First-principles data

[ωB97M-V//ωB97X-D3(BJ)] gas-phase ligand exchange Al(CH3)2Cl + Si(CH3)3(N(CH3)2) → Al(N(CH3)2)(CH3)2 + SiCl(CH3)3: quantum tunnelling correction factor at 100 °C from the Eckart model for the highest transition state = 1, quantum tunnelling correction factor at 200 °C from the Eckart model for the highest transition state = 1, quantum tunnelling correction factor at 300 °C from the Eckart model for the highest transition state = 1, quantum tunnelling correction factor at 400 °C from the Eckart model for the highest transition state = 1
[ωB97M-V//ωB97X-D3(BJ)] gas-phase ligand exchange Ti(CH3)2Cp2 + SiH2Cl2 → Ti(CH3)Cp2Cl + SiH2ClCH3: quantum tunnelling correction factor at 100 °C from the Eckart model for the highest transition state = 1, quantum tunnelling correction factor at 200 °C from the Eckart model for the highest transition state = 1, quantum tunnelling correction factor at 300 °C from the Eckart model for the highest transition state = 1, quantum tunnelling correction factor at 400 °C from the Eckart model for the highest transition state = 1
[ωB97M-V//ωB97X-D3(BJ)] ligand redistribution AlH(CH3)2(g) + SiH4(g) → AlH2(CH3)(g) + SiH3CH3(g): quantum tunnelling correction factor at 100 °C from the Eckart model for the highest transition state = 1.1, quantum tunnelling correction factor at 200 °C from the Eckart model for the highest transition state = 1.1, quantum tunnelling correction factor at 300 °C from the Eckart model for the highest transition state = 1, quantum tunnelling correction factor at 400 °C from the Eckart model for the highest transition state = 1
[ωB97M-V//ωB97X-D3(BJ)] gas-phase protolysis Ru(MeCp)2 + HI → Ru(MeCp)I + MeCpH, MeCpH: 1-methylcyclopentadiene: quantum tunnelling correction factor at 100 °C from the Eckart model for the highest transition state = 1, quantum tunnelling correction factor at 200 °C from the Eckart model for the highest transition state = 1, quantum tunnelling correction factor at 300 °C from the Eckart model for the highest transition state = 1, quantum tunnelling correction factor at 400 °C from the Eckart model for the highest transition state = 1
[ωB97M-V//ωB97X-D3(BJ)] the gas-phase abstraction Rh(MeCp)(chd) + F → Rh(cyclo[CH2CHCHCHCHCH])(MeCp) + HF, chd: 1,3-cyclohexadiene: quantum tunnelling correction factor at 100 °C from the Eckart model for the highest transition state = 1, quantum tunnelling correction factor at 200 °C from the Eckart model for the highest transition state = 1, quantum tunnelling correction factor at 300 °C from the Eckart model for the highest transition state = 1, quantum tunnelling correction factor at 400 °C from the Eckart model for the highest transition state = 1
[ωB97M-V//ωB97X-D3(BJ)] gas-phase abstraction Ir(EtCp)(CO)2 + H → Ir(cyclo[C(CH2CH2)CHCHCHCH])(CO)2 + H2: quantum tunnelling correction factor at 100 °C from the Eckart model for the highest transition state = 3.9, quantum tunnelling correction factor at 200 °C from the Eckart model for the highest transition state = 2.3, quantum tunnelling correction factor at 300 °C from the Eckart model for the highest transition state = 1.7, quantum tunnelling correction factor at 400 °C from the Eckart model for the highest transition state = 1.5
[ωB97M-V//ωB97X-D3(BJ)] gas-phase protolysis WH2Cp2 + (CH3)3CNH2 → WH((CH3)3CNH)Cp2 + H2: quantum tunnelling correction factor at 100 °C from the Eckart model for the highest transition state = 1.2, quantum tunnelling correction factor at 200 °C from the Eckart model for the highest transition state = 1.1, quantum tunnelling correction factor at 300 °C from the Eckart model for the highest transition state = 1.1, quantum tunnelling correction factor at 400 °C from the Eckart model for the highest transition state = 1.1
[ωB97M-V//ωB97X-D3(BJ)] Rh(Me-amd)(CO)2 + PH3 → Rh(PH2)(CO)2 + HMe-amd (gas phase), HMe-amd: N,N'-dimethylacetamidine, Me-amd: N,N'-dimethylacetamidinate: quantum tunnelling correction factor at 100 °C from the Eckart model for the highest transition state = 1, quantum tunnelling correction factor at 200 °C from the Eckart model for the highest transition state = 1, quantum tunnelling correction factor at 300 °C from the Eckart model for the highest transition state = 1, quantum tunnelling correction factor at 400 °C from the Eckart model for the highest transition state = 1
[ωB97M-V//ωB97X-D3(BJ)] gas-phase protolysis Ti(NH2)2CpCl + NH3 → Ti(NH2)3Cp + HCl: quantum tunnelling correction factor at 100 °C from the Eckart model for the highest transition state = 1, quantum tunnelling correction factor at 200 °C from the Eckart model for the highest transition state = 1, quantum tunnelling correction factor at 300 °C from the Eckart model for the highest transition state = 1, quantum tunnelling correction factor at 400 °C from the Eckart model for the highest transition state = 1
[ωB97M-V//ωB97X-D3(BJ)] the gas-phase abstraction Pt(CH3)2(CO)2 + CH3 → Pt(CH2)(CH3)(CO)2 + CH4: quantum tunnelling correction factor at 100 °C from the Eckart model for the highest transition state = 11, quantum tunnelling correction factor at 200 °C from the Eckart model for the highest transition state = 3.9, quantum tunnelling correction factor at 300 °C from the Eckart model for the highest transition state = 2.5, quantum tunnelling correction factor at 400 °C from the Eckart model for the highest transition state = 1.9
[ωB97M-V//ωB97X-D3(BJ)] gas-phase silylation ScCp2Cl + SiH4 → Sc(SiH3)CpCl + CpH: quantum tunnelling correction factor at 100 °C from the Eckart model for the highest transition state = 1, quantum tunnelling correction factor at 200 °C from the Eckart model for the highest transition state = 1, quantum tunnelling correction factor at 300 °C from the Eckart model for the highest transition state = 1, quantum tunnelling correction factor at 400 °C from the Eckart model for the highest transition state = 1
[ωB97M-V//ωB97X-D3(BJ)] ligand redistribution RhF6(g) + BCl3(g) → RhClF5(g) + BCl2F(g): quantum tunnelling correction factor at 100 °C from the Eckart model for the highest transition state = 1, quantum tunnelling correction factor at 200 °C from the Eckart model for the highest transition state = 1, quantum tunnelling correction factor at 300 °C from the Eckart model for the highest transition state = 1, quantum tunnelling correction factor at 400 °C from the Eckart model for the highest transition state = 1
[ωB97M-V//ωB97X-D3(BJ)] gas-phase ligand exchange Si(CH3)3(N(CH3)2) + PH3 → CH3Si(CH3)2PH2 + HN(CH3)2: quantum tunnelling correction factor at 100 °C from the Eckart model for the highest transition state = 1, quantum tunnelling correction factor at 200 °C from the Eckart model for the highest transition state = 1, quantum tunnelling correction factor at 300 °C from the Eckart model for the highest transition state = 1, quantum tunnelling correction factor at 400 °C from the Eckart model for the highest transition state = 1
[ωB97M-V//ωB97X-D3(BJ)] gas-phase proton-transfer reaction Ti(CH3O)2I2 + CH3OH → Ti(CH3O)3I + HI: quantum tunnelling correction factor at 100 °C from the Eckart model for the highest transition state = 1, quantum tunnelling correction factor at 200 °C from the Eckart model for the highest transition state = 1, quantum tunnelling correction factor at 300 °C from the Eckart model for the highest transition state = 1, quantum tunnelling correction factor at 400 °C from the Eckart model for the highest transition state = 1
[ωB97M-V//ωB97X-D3(BJ)] gas-phase proton-transfer reaction IrCl3 + HCOOH → Ir(HCOO)Cl2 + HCl: quantum tunnelling correction factor at 100 °C from the Eckart model for the highest transition state = 1, quantum tunnelling correction factor at 200 °C from the Eckart model for the highest transition state = 1, quantum tunnelling correction factor at 300 °C from the Eckart model for the highest transition state = 1, quantum tunnelling correction factor at 400 °C from the Eckart model for the highest transition state = 1
[ωB97M-V//ωB97X-D3(BJ)] gas-phase ligand exchange Cu(dmap)2 + SiH2I2 → Cu(dmap)I + SiH2IOCH(CH2N(CH3)2)(CH3), dmap: 1-dimethylamino-2-propoxide: quantum tunnelling correction factor at 100 °C from the Eckart model for the highest transition state = 1, quantum tunnelling correction factor at 200 °C from the Eckart model for the highest transition state = 1, quantum tunnelling correction factor at 300 °C from the Eckart model for the highest transition state = 1, quantum tunnelling correction factor at 400 °C from the Eckart model for the highest transition state = 1